Simulation summary

| Compound | System | Theory | Remark | Theoretical Δ(E_C − E_V) on doping for the host-like band edges [eV] |
|---|---|---|---|---|
| Ga-doped 3C-SiC (F-43m, 4.5×10²⁰ cm⁻³, 0.926% of C sites substituted) | periodic array of neutral dopants, at the undoped r2SCAN lattice, no spin-orbit coupling | TASK on r2SCAN geometries | not checked against measurements | 0.083 |
| P-doped 4H-SiC (P6₃mc, 1.0×10²¹ cm⁻³, 2.08% of C sites substituted) | periodic array of neutral dopants, site beside 4 Si (hexagonal), at the undoped r2SCAN lattice, site symmetry 3m, no spin-orbit coupling | HSE06 on r2SCAN geometries | this method missed its lab check; another form is close in energy, and other methods may prefer it | -0.111 |
| β-Ga₂O₃:Sn (C2/m, [Sn] = 9.5×10²⁰ cm⁻³, on 2.5% of Ga sites) | periodic array of neutral dopants, site beside 6 O, at the undoped r2SCAN lattice, no spin-orbit coupling | TASK on r2SCAN geometries | the same calculation in HSE06 missed its lab check | -0.098 |
| InGaZnO₄ (space group R3m) doped with 3.1×10²¹ cm⁻³ Hf on 25% of the Ga sites | crystal with Ga and Zn in separate layers, periodic array of neutral dopants, at the undoped r2SCAN lattice, no spin-orbit coupling | HSE06 on r2SCAN geometries | this method missed its lab check | -0.085 |
| 2H-WSe2 (P63/mmc) with V on 2% of the W sites (3.2×10²⁰ cm⁻³) | bulk layered crystal, periodic array of neutral dopants, at the undoped r2SCAN+rVV10 lattice, no spin-orbit coupling | TASK on r2SCAN+rVV10 geometries | the same calculation in HSE06 missed its lab check | -0.042 |
| In2O3 (Ia-3) with La on 3.12% of the In sites (9.5×10²⁰ cm⁻³) | periodic array of neutral dopants, site beside 6 O, at the undoped r2SCAN lattice, site symmetry 2, no spin-orbit coupling | LAK on r2SCAN geometries | the same calculation in HSE06 missed its lab check; another form is close in energy, and other methods may prefer it | 0.136 |
| InAs:Se (F-43m, [Se] = 1.1×10²¹ cm⁻³, 6.25% of the As sublattice) | periodic array of neutral dopants, at the undoped r2SCAN+rVV10 lattice, no spin-orbit coupling | LAK on r2SCAN geometries | the same calculation in HSE06 missed its lab check | -0.025 |
| SnO₂ (tetragonal, P42/mnm) with 4.17% Ce occupancy of the Sn site (1.1×10²¹ cm⁻³) | periodic array of neutral dopants, at the undoped r2SCAN lattice, no spin-orbit coupling | LAK on r2SCAN geometries | the same calculation in HSE06 missed its lab check | 0.254 |
| GaN:Be (P6_3mc, N_Be = 6.1×10²⁰ cm⁻³, substitutional on 1.39% of the Ga sublattice) | periodic array of neutral dopants, at the undoped r2SCAN lattice, no spin-orbit coupling | DFT (r2SCAN) | the same calculation in HSE06 missed its lab check | -0.009 |
| 2H-WS2 (P63/mmc) with V on 12.5% of the W sites (2.3×10²¹ cm⁻³) | bulk layered crystal, periodic array of neutral dopants, at the undoped r2SCAN+rVV10 lattice, no spin-orbit coupling | HSE06 on r2SCAN+rVV10 geometries | this method missed its lab check | -0.264 |
| SiGe (F-43m) with B on 6.25% of the Ge sites (1.5×10²¹ cm⁻³) | ordered alloy, periodic array of neutral dopants, at the undoped r2SCAN lattice, no spin-orbit coupling | DFT (r2SCAN) | the same calculation in HSE06 missed its lab check | -0.033 |
| 4H-SiC:Ge (P63mc, 1.56% of Si sites, [Ge] = 7.6×10²⁰ cm⁻³) | periodic array of neutral dopants, site beside 4 C (hexagonal), at the undoped r2SCAN lattice, site symmetry 3m, no spin-orbit coupling | TASK on r2SCAN geometries | the same calculation in HSE06 missed its lab check; another form is close in energy, and other methods may prefer it | 0.007 |
| P-4m2 phase of Si₃Ge with aluminum substituted for 2.08% of its germanium atoms (2.5×10²⁰ dopants per cm³) | ordered alloy, periodic array of neutral dopants, at the undoped r2SCAN lattice, no spin-orbit coupling | DFT (r2SCAN) | the same calculation in HSE06 missed its lab check | -0.027 |
| In2O3 (Ia-3) with F on 2.08% of the O sites (9.5×10²⁰ cm⁻³) | periodic array of neutral dopants, at the undoped r2SCAN lattice, no spin-orbit coupling | TASK on r2SCAN geometries | the same calculation in HSE06 missed its lab check | -0.079 |
| R3m-structured InGaZnO₄ with 7.7×10²⁰ Zr atoms per cubic centimeter in place of 6.25% of its Zn atoms | crystal with Ga and Zn in separate layers, periodic array of neutral dopants, at the undoped r2SCAN lattice, no spin-orbit coupling | DFT (r2SCAN) | the same calculation in HSE06 missed its lab check | 0.050 |
| 4H-SiC (P63mc) with As on 2.78% of the C sites (1.3×10²¹ cm⁻³) | periodic array of neutral dopants, site beside 4 Si (hexagonal), at the undoped r2SCAN lattice, site symmetry 3m, no spin-orbit coupling | LAK on r2SCAN geometries | the same calculation in HSE06 missed its lab check; another form is close in energy, and other methods may prefer it | -0.285 |